Task: estimate the LAK on r2SCAN geometries result for a Zn atom (neighbours O at 1.97, 1.99, 2.01, 2.09 and 2.30 Å; nearest metal Ga at 2.95 Å; 2.18 Å from the defect) at interstitial H (charge +1; as a hydroxyl; nearest metals Zn at 2.2 Å, Zn at 2.4 Å, Zn at 2.7 Å, In at 2.7 Å and In at 2.9 Å) in a-InGaZnO4 (remark: such values missed their lab check; a learned potential made the glass).
Answer: quadrupole coupling C_Q of ⁶⁷Zn 20.7 MHz and field-gradient asymmetry η 0.36

Task: estimate the HSE06 on r2SCAN geometries result for a Zn atom (with a share of the trapped electrons; neighbours O at 1.92, 1.99 and 2.13 Å; nearest metal Zn at 2.39 Å; 1.83 Å from the defect) at an O vacancy holding one H (charge -1; as H on metal; the missing O was bonded to 1 In and 3 Zn; nearest metals Zn at 1.5 Å, Zn at 1.7 Å, Zn at 1.8 Å, Zn at 2.6 Å and Zn at 2.9 Å) in amorphous indium-zinc oxide (1:3 In:Zn) (remark: such values missed their lab check; a learned potential made the glass; metals trap two of the electrons, and in HSE06 such forms are almost never as stable as charge +1).
Answer: quadrupole coupling C_Q of ⁶⁷Zn 25.1 MHz and field-gradient asymmetry η 0.67

Q: What does LAK on r2SCAN geometries give for a Zn atom (bonded to 4 O; 2.46 Å from the defect) at interstitial H (charge +1; as a hydroxyl; nearest metals Zn at 2.4 Å, Zn at 2.5 Å, Zn at 2.7 Å, Ga at 2.9 Å and In at 2.9 Å) in amorphous multicomponent oxide with In, Ga and Zn cations in a mole ratio of 1:3:6 (remark: such values missed their lab check; a learned potential made the glass)?
A: The quadrupole coupling C_Q of ⁶⁷Zn is 14.1 MHz.

Q: What does LAK on r2SCAN geometries give for a Zn atom (bonded to 5 O; 3.60 Å from the defect) at interstitial H (charge +1; as a hydroxyl; nearest metals Zn at 2.3 Å, Zn at 2.5 Å, Ga at 2.5 Å, In at 2.9 Å and Ga at 3.0 Å) in amorphous multicomponent oxide with In, Ga and Zn cations in a mole ratio of 1:1:2 (remark: such values missed their lab check; a learned potential made the glass)?
A: The quadrupole coupling C_Q of ⁶⁷Zn is -24.6 MHz.

Q: What does HSE06 on r2SCAN geometries give for a Zn atom (bonded to 4 O; 2.63 Å from the defect) at interstitial H (charge +1; as a hydroxyl; nearest metals Zn at 2.3 Å, In at 2.4 Å, In at 2.5 Å, Zn at 2.6 Å and In at 3.0 Å) in amorphous multicomponent oxide with In, Ga and Zn cations in a mole ratio of 5:1:6 (remark: such values missed their lab check; a learned potential made the glass)?
A: The quadrupole coupling C_Q of ⁶⁷Zn is 27.5 MHz.

Q: What does DFT-r2SCAN give for a Zn atom (bonded to 4 O; 3.65 Å from the defect) at an O vacancy (charge +2; the missing O was bonded to 3 In and 1 Ga; nearest metals Ga at 2.2 Å, In at 2.3 Å, In at 2.4 Å, In at 2.5 Å and Zn at 3.2 Å) in amorphous In-Ga-Zn oxide (In:Ga:Zn = 3:1:2) (remark: such values missed their lab check; a learned potential made the glass)?
A: The quadrupole coupling C_Q of ⁶⁷Zn is 16.9 MHz and the field-gradient asymmetry η is 0.44.

Task: estimate the LAK on r2SCAN geometries result for a Zn atom (bonded to 4 O; 3.73 Å from the defect) at an O vacancy (charge +2; the missing O was bonded to 1 Ga and 3 Zn; nearest metals Zn at 1.8 Å, Zn at 2.3 Å, Zn at 2.3 Å, Ga at 2.3 Å and Ga at 3.2 Å) in amorphous multicomponent oxide with In, Ga and Zn cations in a mole ratio of 1:1:4 (remark: such values missed their lab check; a learned potential made the glass; includes a lasting rearrangement of the glass; the sign means little, as η is near 1).
Answer: quadrupole coupling C_Q of ⁶⁷Zn -21.7 MHz

Task: estimate the DFT-r2SCAN result for a Zn atom (bonded to 4 O; 2.66 Å from the defect) at an O vacancy holding two H (charge +2; as one H on metal and a hydroxyl; the missing O was bonded to 3 In and 1 Ga; nearest metals Ga at 1.8 Å, In at 2.3 Å, In at 2.3 Å, In at 2.3 Å and In at 3.5 Å) in amorphous multicomponent oxide with In, Ga and Zn cations in a mole ratio of 5:1:3 (remark: such values missed their lab check; a learned potential made the glass; the sign means little, as η is near 1).
Answer: quadrupole coupling C_Q of ⁶⁷Zn 17.3 MHz and field-gradient asymmetry η 0.99

Task: estimate the DFT-r2SCAN result for a Zn atom (bonded to 4 O at 1.95 to 2.04 Å) in amorphous multicomponent oxide with In, Ga and Zn cations in a mole ratio of 4:2:3 (defect-free, melt-quenched sample 5) (remark: such values missed their lab check; a learned potential made the glass).
Answer: quadrupole coupling C_Q of ⁶⁷Zn 16.1 MHz and field-gradient asymmetry η 0.62